Simulation summary

Within DD-RSH-CAM, interstitial Mn in α-AlF3 (R-3c) (remark: a lower state may be missing; this method missed its lab check on levels) is found to have a ZPL position for hole capture by a center of charge +1 of 11.79 eV, a Franck–Condon relaxation energy on hole trapping by the +1 charge state of 2.06 eV, an average phonon energy ⟨ħω⟩ for hole trapping at a defect of charge +1 of 59 meV, a lower bound on the electron–phonon coupling strength (Huang–Rhys S) for hole capture at defect charge +1 of 34.6, a classical activation energy for non-radiative capture of a hole by the defect with charge +1 of 11.51 eV and a peak emission energy Eem for hole capture at charge +1 (if radiative) of 9.73 eV.

Within DD-RSH-CAM, Ir on Ga's site in zinc-blende GaSb (F-43m) (remark: an unsure finite-size correction) is found to have a ZPL position for hole capture by a center of charge -1 of 0.58 eV, a Franck–Condon relaxation energy on hole trapping by the -1 charge state of 0.15 eV, an average phonon energy ⟨ħω⟩ for hole trapping at a defect of charge -1 of 18 meV, a lower bound on the electron–phonon coupling strength (Huang–Rhys S) for hole capture at defect charge -1 of 8.2, a classical activation energy for non-radiative capture of a hole by the defect with charge -1 of 0.33 eV and a peak emission energy Eem for hole capture at charge -1 (if radiative) of 0.44 eV.

Within r²SCAN+rVV10 with HSE06 band edges, Pt_Cd in ordered Mg₀.₇₅Cd₀.₂₅Te (P4̄3m) (ordered alloy) is found to have a ZPL position for hole capture by a center of charge -1 of 1.67 eV, a Franck–Condon relaxation energy on hole trapping by the -1 charge state of 0.28 eV, an average phonon energy ⟨ħω⟩ for hole trapping at a defect of charge -1 of 21 meV, a lower bound on the electron–phonon coupling strength (Huang–Rhys S) for hole capture at defect charge -1 of 13.6, a classical activation energy for non-radiative capture of a hole by the defect with charge -1 of 1.71 eV and an emission FWHM at 300 K for hole capture in charge state -1 of 0.29 eV.

Interstitial Mo in InAl3As4 (P-43m) (an ordered alloy) was studied in hybrid DFT (HSE06) (remark: a lower state may be missing; this method missed its lab check on levels), where its ZPL position for hole capture by a center of charge 0 equals 1.08 eV, its Franck–Condon relaxation energy on hole trapping by the 0 charge state equals 0.17 eV, its average phonon energy ⟨ħω⟩ for hole trapping at a defect of charge 0 equals 34 meV, its lower bound on the electron–phonon coupling strength (Huang–Rhys S) for hole capture at defect charge 0 equals 5.0, its classical activation energy for non-radiative capture of a hole by the defect with charge 0 equals 1.20 eV and its peak emission energy Eem for hole capture at charge 0 (if radiative) equals 0.91 eV.

Within r²SCAN with HSE06 band edges, Ta_Si in Hf1 O4 Si1 (I4₁/amd) (remark: this method missed its lab check on levels) is found to have a ZPL position for hole capture by a center of charge 0 of 5.20 eV, a Franck–Condon relaxation energy on hole trapping by the 0 charge state of 1.30 eV, an average phonon energy ⟨ħω⟩ for hole trapping at a defect of charge 0 of 70 meV, a lower bound on the electron–phonon coupling strength (Huang–Rhys S) for hole capture at defect charge 0 of 18.5, a classical activation energy for non-radiative capture of a hole by the defect with charge 0 of 2.93 eV and an emission FWHM at 300 K for hole capture in charge state 0 of 0.76 eV.

Within r²SCAN with HSE06 band edges + a polaron self-interaction correction, Li_B in Al7 B1 N8 (Cm) (ordered alloy) is found to have a 0–0 transition energy for electron capture starting from charge state -1 of 3.33 eV, a Franck-Condon shift dFC for capture of an electron by a center of charge -1 of 0.75 eV, a ⟨ħω⟩ (e⁻ capture, initial q = -1) of 81 meV, a lower bound on the Huang–Rhys factor S for electron capture in charge state -1 of 9.2, a classical ΔEb for nonradiative electron capture at charge -1 of 2.24 eV and an emission bandwidth at 300 K for electron capture by a center of charge -1 of 0.61 eV.

Within r²SCAN with HSE06 band edges, Co_Al in ordered AlSb₀.₁₂₅As₀.₈₇₅ (F4̄3m) (ordered alloy, 16e site, 3 As + 1 Sb neighbours at a mean 2.49 Å) (remark: this method missed its lab check on levels) is found to have a 0–0 transition energy for electron capture starting from charge state 0 of 0.89 eV, a Franck-Condon shift dFC for capture of an electron by a center of charge 0 of 0.15 eV, a ⟨ħω⟩ (e⁻ capture, initial q = 0) of 37 meV, a lower bound on the Huang–Rhys factor S for electron capture in charge state 0 of 4.1, a classical ΔEb for nonradiative electron capture at charge 0 of 0.91 eV and an emission bandwidth at 300 K for electron capture by a center of charge 0 of 0.22 eV.

Within r²SCAN+rVV10 with HSE06 band edges, Pt_Bi in rhombohedral Bi₂Te₃ (R3̄m) (remark: a charge may not be stable; this method missed its lab check on levels) is found to have a ZPL position for hole capture by a center of charge 0 of 0.62 eV, a Franck–Condon relaxation energy on hole trapping by the 0 charge state of 0.25 eV, an average phonon energy ⟨ħω⟩ for hole trapping at a defect of charge 0 of 11 meV, a lower bound on the electron–phonon coupling strength (Huang–Rhys S) for hole capture at defect charge 0 of 23.7, a classical activation energy for non-radiative capture of a hole by the defect with charge 0 of 0.13 eV and an emission FWHM at 300 K for hole capture in charge state 0 of 0.27 eV.

Within r²SCAN with HSE06 band edges, Re on Ga's site in CuAu-ordered GaAlAs2 (P-4m2) (an ordered alloy) is found to have a 0–0 transition energy for electron capture starting from charge state +1 of 1.23 eV, a Franck-Condon shift dFC for capture of an electron by a center of charge +1 of 0.10 eV and an emission bandwidth at 300 K for electron capture by a center of charge +1 of 0.17 eV.

Within hybrid DFT (HSE06), Feᵢ in ordered Ga₀.₂₅Al₀.₇₅P (P4̄3m) (ordered alloy) (remark: a lower state may be missing; this method missed its lab check on levels) is found to have a 0–0 transition energy for electron capture starting from charge state +2 of 1.67 eV, a Franck-Condon shift dFC for capture of an electron by a center of charge +2 of 0.15 eV, a peak emission energy Eem for electron capture at charge +2 (if radiative) of 1.52 eV and an emission bandwidth at 300 K for electron capture by a center of charge +2 of 0.23 eV.

Ti_Mg in MgAl₂O₄ spinel (Fd3̄m) was studied in DD-RSH-CAM (remark: this method missed its lab check on levels), where its 0–0 transition energy for electron capture starting from charge state +2 equals 4.70 eV, its Franck-Condon shift dFC for capture of an electron by a center of charge +2 equals 1.70 eV, its ⟨ħω⟩ (e⁻ capture, initial q = +2) equals 96 meV, its lower bound on the Huang–Rhys factor S for electron capture in charge state +2 equals 17.7, its classical ΔEb for nonradiative electron capture at charge +2 equals 1.31 eV and its peak emission energy Eem for electron capture at charge +2 (if radiative) equals 2.99 eV.

C on Al's site in Al4Sb3As (P-43m) (an ordered alloy) was studied in hybrid DFT (HSE06) (remark: this method missed its lab check on levels), where its ZPL position for hole capture by a center of charge 0 equals 0.82 eV, its Franck–Condon relaxation energy on hole trapping by the 0 charge state equals 0.16 eV, its average phonon energy ⟨ħω⟩ for hole trapping at a defect of charge 0 equals 28 meV, its lower bound on the electron–phonon coupling strength (Huang–Rhys S) for hole capture at defect charge 0 equals 5.6, its classical activation energy for non-radiative capture of a hole by the defect with charge 0 equals 0.71 eV and its peak emission energy Eem for hole capture at charge 0 (if radiative) equals 0.67 eV.